DFT results

compound; symmetry; theory; remark; result
Na2SnSe3; Cc, no. 9; r²SCAN; -; electronic dielectric constant 4.52
NdIr4B4; P4_2/n, no. 86; r2SCAN+rVV10; 4f moments left out; net magnetization 0.00 μ_B/atom
Au3NbTe4; Fmm2, no. 42; r²SCAN; -; net magnetization 0.00 μ_B/atom
CaPt2Ga2; I4/mmm, no. 139; r²SCAN; -; "crystallographic density D_x 9.95 g cm⁻³; decomposition energy ΔE_d (compound minus competing phases) 53 meV per atom; cohesive energy 4.73 eV/atom; density of states at the Fermi level 0.42 per eV per atom"